First-principles data

Task: estimate the r²SCAN molecular dynamics result for one impact of a neutral 25 eV F atom on clean Si(100) (p(2×2), buckled dimers) (perpendicular incidence, nominal impact point 0.1 Å from the topmost Si, incidence axis 0.10 Å from Si in the top layer and 1.82 Å from Si 1.4 Å below that layer, Ts = 0 K) (remark: not checked against measurements; the pseudopotentials make the closest collision's repulsion too low; the slab is thin for this impact; one trajectory, not a mean).
Answer: energy along the normal that the reflected F lacks to escape 0.82 eV and lateral kinetic energy of the reflected F (as it comes clear) 0.28 eV